First-principles data

With DFT (r2SCAN), we obtain for Cu2K2Te5 (space group Cmcm, No. 63) a net spin moment of 0.0 Bohr magnetons per atom.
With r2SCAN+U, we obtain for cubic perovskite VSrO3 a net spin moment of 0.2 Bohr magnetons per atom.
Calculations on AlGeTe (space group R-3m, No. 166) with optB86b-vdW yield a net spin moment of 0.0 Bohr magnetons per atom.
Calculations on Sr5B3O9Cl (space group C222_1, No. 20) with PBE0 yield a net spin moment of 0.0 Bohr magnetons per atom.